Calculated properties

| Compound | Space group | System | Theory | Remark | Result |
|---|---|---|---|---|---|
| perovskite SrTiO$_{3}$ supercell of 4 formula units with 2 O replaced by N and another 1 O removed | - | most stable configuration found, fully relaxed, P1 symmetry, pseudocubic a ≤ b ≤ c | DFT (LDA) | not checked against measurements; omits the quantum motion that keeps real SrTiO3 non-polar; includes local shifts around the defects | site-averaged Ti polar displacement δ$_{a}$ 0.001 Å; site-averaged Ti polar displacement δ$_{b}$ 0.068 Å; average polar displacement of Ti along c 0.017 Å |
| reaction Mo((CH3)3CN)2(N(CH3)2)2* + H* → Mo((CH3)3CN)2(N(CH3)2)* + HN(CH3)2* on Si-terminated Mo3Si(110) | - | - | optB88-vdW//rev-vdW-DF2 | the same calculation in rev-vdW-DF2 missed its lab check; a lower path, on which other bonds change too, may exist | activation barrier with respect to the separately adsorbed reactants 1.17 eV |
| dried amorphous SiO2, with strained, exposed Si and 1.4 free OH per nm² | - | O atom (in C7H5CoO2; bonded to C; accepting an H bond from O) of reacted CoCp(CO)2 (inserted into a surface Si-O bond), coverage 0.69 per nm² | HSE06 ΔSCF on r2SCAN+rVV10 geometries | its lab check passed, but had no case like this; one small patch, and a learned potential made the glass; the surface is metastable, as it has a lower form; other products may be lower | E$_{B}$(O 1s) (adsorbate-free surface E$_{vac}$ = 0, calibrated to one experimental line) 539.75 eV; O 1s binding energy shift relative to the substrate peak 1.59 eV |
| a-HfO$_{2}$ with OH coverage of 6.7 nm⁻² | - | N atom (bonded to 2 C and Zr, and to Hf of the surface) of intact adsorbed Zr(NMe2)4, areal coverage of 0.84 per square nanometer | r2SCAN on r2SCAN+rVV10 geometries | one small patch, and a learned potential made the glass; at best metastable, as a reacted form is lower; a bond of the surface opens | ground-state QTAIM charge of N -1.28 e; Bader charge on core-ionised N, counting the hole's positive charge -1.22 e; number of electrons gained by the adsorbate on core-hole formation from Bader analysis, which overestimates the charge transfer 0.16 |
| clean TiN(100) surface | - | MoF6 adsorbed on a full inhibitor layer of butanal (bound by butanal → C4H7O* + ½ H2; 5.6 per nm²), 1.78 nm² periodic slab model | r2SCAN+rVV10 | not checked against measurements; it binds more strongly between the inhibitors; the adsorbed precursor is ionized, so this holds only at about one per cell | non-dissociative adsorption energy (negative if bound) -1.33 eV |
| reduced-density amorphous InGaZnO$_{4}$ (ρ = 4.75 g cm⁻³) | - | O atom (neighbours Ga at 1.87 Å (which has 5 O), Ga at 1.87 Å (4 O), Ga at 1.96 Å (5 O)), sample 7, generated by quenching, no defect introduced | DFT (r2SCAN) | not checked against measurements; a learned potential made the glass | initial-state oxygen 1s core-electron binding energy minus its mean value in the film without defects 0.35 eV |
| surface reaction CHCHCHCHC(ads) + O(ads) → CCHCHCHC(ads) + OH(ads) on Rh(111) | - | - | RPBE//rev-vdW-DF2 | - | activation barrier with respect to the separately adsorbed reactants 1.39 eV |
| dissociative ionization of gaseous B(SiCl$_{3}$)Cl$_{2}$ to BCl$_{2}$⁺ + SiCl$_{3}$ + 2e⁻ by electron impact | - | - | ωB97M-V//ωB97X-D3(BJ) | not checked against measurements | 0 K thermochemical threshold energy 11.02 eV |
| clean Ru(10$\bar{1}$0) surface after uptake of 6.5 O atoms/nm² | - | reaction O(g) → O(surface), in-plane supercell area: 0.92 nm2 | rev-vdW-DF2//r2SCAN+rVV10 | r2SCAN+rVV10 missed its lab check; r2SCAN+rVV10's magnetism here may be an artefact | coverage-averaged reaction energy, 0 → this coverage -5.89 eV |
| gaseous Mo(CO)(CNMe)⁺ | - | sextet, cation of: carbonyl(methyl isocyanide)molybdenum | ωB97M-V//ωB97X-D3(BJ) | - | electronic energy of the quartet relative to the sextet 0.33 eV |
| amorphous TiO$_{2}$ with 4.1×10¹⁴ OH/cm² | - | reaction O-H* + MoO2Cl2 → O-MoO2Cl* + HCl at a full inhibitor layer of bis(dimethylamino)dimethylsilane (bound by SiMe2(NMe2)2 + H* → SiC4H12N* + C2H7N; 2.0 per nm²), 1.46 nm² periodic slab model | r2SCAN+rVV10 | one patch of a glass that a learned potential made | reacting H···Cl separation at the transition state 1.43 Å; reacting Mo···O separation at the transition state 1.88 Å; reacting O···H separation at the transition state 1.35 Å; reacting Mo···Cl separation at the transition state 2.90 Å |
| the reaction CH3C(C)O* + O* → CH2C(C)O* + OH* on Mo(321) | - | - | harmonic transition-state theory on optB88-vdW//rev-vdW-DF2 | the same calculation in rev-vdW-DF2 missed its lab check on barriers | log10 k$_{fwd}$ (s⁻¹ per site, unit coverages) at 200 °C -0.1; log10 k$_{fwd}$ (s⁻¹ per site, unit coverages) at 300 °C 2.1; log10 k$_{fwd}$ (s⁻¹ per site, unit coverages) at 400 °C 3.6; log₁₀(k_−1/s⁻¹), reverse step, per site with θ = 1 for each reacting adsorbate, T = 300 °C 7.7 |
| pristine W(110) | - | reaction Hf(NMe2)4 → Hf(NMe2)3* + NMe2* (Hf(NMe2)4 = tetrakis(dimethylamido)hafnium) at a full inhibitor layer of (diethylamino)trimethylsilane (bound by SiMe3(NEt2) → SiC7H18N* + ½ H2; 2.0 per nm²), 1.48 nm² periodic slab model | r2SCAN+rVV10 | an unconfirmed saddle; other bonds change too; the inhibitors move aside, over an unknown barrier | reacting Hf···N separation at the transition state 3.17 Å; reacting N···W separation at the transition state 2.19 Å |
| gas-phase reaction GeH$_{4}$ + HI → GeH$_{3}$I + H$_{2}$ | - | - | transition-state theory with Eckart tunneling on r2SCAN-D4//ωB97X-D3(BJ) | the same calculation in ωB97M-V missed its lab check on rates | log₁₀ of the rate coefficient in cm³ molecule⁻¹ s⁻¹ at 100 °C in the high-pressure limit -32.7; log₁₀ of the rate coefficient in cm³ molecule⁻¹ s⁻¹ at 200 °C in the high-pressure limit -28.2; log₁₀ of the rate coefficient in cm³ molecule⁻¹ s⁻¹ at 300 °C in the high-pressure limit -25.3; log₁₀ of the rate coefficient in cm³ molecule⁻¹ s⁻¹ at 400 °C in the high-pressure limit -23.1 |
| titanium carbide | No. 225 | Co diffusing by the vacancy mechanism, replacing titanium, paired with a vacancy on the Ti sublattice, rich limits from elemental solids or vacancy formation energy falling to zero, secondary compounds ignored | PBEsol on r2SCAN geometries | the same calculation in r2SCAN missed its lab check; an upper bound; a lower path may be missing; diffusion in real samples may be far faster | diffusion activation energy at the equilibrium vacancy concentration under Ti-rich conditions 9.50 eV; diffusion activation energy at the equilibrium vacancy concentration under C-rich conditions 8.83 eV |
| hydroxylated α-Al2O3(0001), with 15.3 bridging OH per nm² | - | reaction O-AlMe2* → O-Al(CH2)* + CH4 (hydrogen transfer between ligands; following O-H* + AlMe3 → O-AlMe2* + CH4; the grafted Al is bonded to one O and one OH of the surface), 1.37 nm² cell | transition-state theory on HSE06-D3(BJ)//r2SCAN+rVV10 | not checked against measurements; a lower path may exist | lg(k/s⁻¹) at 100 °C -25.2; lg(k/s⁻¹) at 200 °C -17.1; lg(k/s⁻¹) at 300 °C -11.9; lg(k/s⁻¹) at 400 °C -8.2 |
| 4H-silicon carbide | - | Be-on-C substitution (Be$_\text{C}$), k configuration on the C sublattice, M(q = +3) = 1 μ_B, M(q = +2) = 0 μ_B | HISS | it has rearranged away from the named sites; a lower electronic state was found; such values missed their lab check | ΔE$_{rel}$ at q = +3, initial geometry q = +2 0.75 eV; Huang–Rhys factor in charge state +3, starting from the geometry of charge state +2 24; effective vibrational quantum ħΩ at charge +3 along the generalized coordinate Q between charge states +3 and +2 29 meV; ΔE$_{rel}$ at q = +2, initial geometry q = +3 0.84 eV; Huang–Rhys factor in charge state +2, starting from the geometry of charge state +3 19; effective vibrational quantum ħΩ at charge +2 along the generalized coordinate Q between charge states +3 and +2 42 meV |
| silicon | - | Pd–H complex (Pd$_\text{Si}$–H$_\text{i}$), charge 0, spin 1/2, about C1 symmetry, nucleus: Si with 4 Si at 2.35 to 2.36 Å, 3.85 Å from the atom with the most spin | DD-PBE0 on HSE06 geometries | the isotropic part lacks core polarization | ²⁹Si isotropic hyperfine coupling constant -18.9 MHz; anisotropic ²⁹Si hyperfine constant b (A∥ = a + 2b) -3.67 MHz |
| bare β-Si$_{3}$N$_{4}$ (0001) surface | - | surface N atom (bonded to 3 Si, and to Zn of the adsorbate; 1.7 Å below the adsorbate-free surface's top heavy atom) beside reacted ZnEt2 (split into C2H5Zn (on N and Si) and C2H5 (on Si)), areal coverage of 0.67 per square nanometer | r2SCAN ΔSCF on r2SCAN+rVV10 geometries | its lab check passed, but had no case like this; the surface is metastable, as it has a lower form; other products may be lower | E$_{B}$(N 1s) (adsorbate-free surface E$_{vac}$ = 0, calibrated to one experimental line) 402.76 eV; N 1s binding energy shift relative to the substrate peak 0.12 eV; initial-state part of BE(N 1s) − BE(substrate N 1s) 0.25 eV; final-state (screening) contribution to the N 1s binding energy shift from the substrate line -0.13 eV |
| aluminum arsenide | - | Bi-on-As substitution (Bi$_\text{As}$) | DFT (r2SCAN) | this charge state isn't settled | d$_{NN}$(Bi–Al) at q = +1 2.66 Å; Bi dopant offset from the lattice site at q = +1 0.07 Å |
| aqueous cleavage of the Si-Si bond of SiH2(OH)-SiH2BH3⁻ (a cluster model of boron-doped silicon) by OH⁻ | - | extra explicit waters: 3, etchant: 1 M, mechanism: associative | ωB97M-V/SMD//B3LYP-D4 | this method missed its lab check; continuum solvation is poor at so high a charge | E$_{el}$(reactant complex) − E$_{el}$(separated reactants) -59.5 kJ mol⁻¹; relative electronic energy of TS1 (Si–O formation and H transfer, separated reactants set to zero) -4.6 kJ mol⁻¹; electronic energy of adduct IM1 with respect to the separated reactants -34.7 kJ mol⁻¹; electronic energy at the second saddle point (breaking Si···Si bond) with the separated reactants taken as zero 20.1 kJ mol⁻¹; ΔE$_{el}$(separated reactants → IM2, bond broken and new group on the central atom) -2.0 kJ mol⁻¹; electronic energy change from the separated reactants to transition state 3 (hydrogen transfer) 8.4 kJ mol⁻¹ |
| a free-standing (111) film of 2 cation layers cut from polar orthorhombic (Pca21) ZrO2 | - | polar axis c, with 4 × (O replaced by 2 F) on each face per 46 Å² cell, faces named by its polarization as cut | r2SCAN+rVV10 | not checked against measurements; the film left that phase as it relaxed, and what it became depends on the search; the phase may yet survive in DFT | average bond length of 3-fold coordinated O at the positive polar surface 2.09 Å; ⟨q$_{Bader}$⟩ of O_3c at the positive polar surface -1.28 e |
| polar o-ZrO$_{2}$ with 18.8% of the cations replaced by Ti | - | no applied stress, one SQS realization with cell contents Zr$_{26}$Ti$_{6}$O$_{64}$ | DFT (r2SCAN) | not checked against measurements; uncertain, as one strain is very soft | bulk modulus (Voigt–Reuss–Hill average) 130 GPa; shear modulus (Voigt–Reuss–Hill average) 79 GPa |
| substitutional In on one Si site 3.1 Å below the Si-terminated C54-TiSi$_{2}$(111) surface | - | a < b < c setting | BEEF-vdW on rescaled rev-vdW-DF2 geometries | the same calculation in rev-vdW-DF2 missed its lab check on pure metals; the clean surface is partly reconstructed | ΔE for host + InH$_{3}$(g) → host with In in place of one Si + 3/2 H$_{2}$(g) + Si(s) -0.27 eV; segregation energy E$_{seg}$ with respect to the same type of site at a depth of 4.4 Å (negative if this site is favoured) -0.14 eV |